- Cr3GeC6Te2 [P-6m2]: r2SCAN energy of formation -0.1 eV/atom
- Cs2SrF4 (110) [Pbam, orthorhombic]: r2SCAN surface energy 0.3 J/m2